Formula  Theory  Remark  Result
Pmc2_1 AlInN2(100) [wurtzite (11-20)] on P-4m2 AlInP2(112) [zincblende (110)]  r2SCAN+rVV10 with HSE06 band edges  -  valence band offset (AlInN2 relative to AlInP2) -0.59 eV; conduction band offset (AlInN2 relative to AlInP2) -0.26 eV
Aea2 Si2CN4(100)/P4/mmm TiAl(101) interface  r2SCAN+rVV10  an idealized interface; this method failed its lab check  static (relaxed-ion) inverse interfacial capacitance -1.7 m²/F; interface contribution to EOT (relaxed ions) -0.6 Å